Q: What does r2SCAN on r2SCAN+rVV10 geometries give for one He atom in Hf2Si2O5N2 with an amorphous structure (at one cell's bottleneck, in a ring of 3 Hf, 2 Si, 2 N and 3 O atoms, centred 1.93 Å from the nearest atom of the undisturbed glass, closest contact He to O 2.08 Å) (remark: not checked against measurements; a learned potential made the glass)?
A: The bottleneck energy of the easiest permeation path through the glass, relative to the permeant in vacuum is 0.90 eV and the activation energy for diffusion, from the most stable site to the top of the easiest path through the glass is 0.86 eV.

Task: estimate the PBE0-D3(BJ) on r2SCAN+rVV10 geometries result for one Ne atom in amorphous HfAl2O5 (at one cell's bottleneck, in a ring of 2 Al, 2 Hf and 4 O atoms, centred 1.65 Å from the nearest atom of the undisturbed glass, closest contact Ne to Al 2.11 Å) (remark: not checked against measurements; a learned potential made the glass; bonds of the glass change).
Answer: bottleneck energy of the easiest permeation path through the glass, relative to the permeant in vacuum 3.07 eV and activation energy for diffusion, from the most stable site to the top of the easiest path through the glass 2.42 eV